Simulation summary

## amorphous In-Ga-Zn oxide (In:Ga:Zn = 5:1:6), O atom (of a hydroxyl; neighbours In at 2.18 Å (which has 5 O), In at 2.26 Å (6 O), In at 2.26 Å (6 O); H at 1.032 Å; 1.03 Å from the defect) at interstitial H (charge +1; as a hydroxyl; nearest metals In at 2.4 Å, Zn at 2.5 Å, In at 2.6 Å, In at 2.7 Å and In at 3.0 Å), 1 eV broadening, energy scale calibrated to ZnO's measured peak
r2SCAN with half a core hole results
remark: not checked against measurements; a learned potential made the glass
O K-edge XANES peak height (absolute cross section, peak 1 of 3): 0.57 Mb
oxygen K-edge photoabsorption cross section at peak 2 of 3: 0.62 Mb
O K-edge NEXAFS cross section at the 3rd of 3 maxima: 1.29 Mb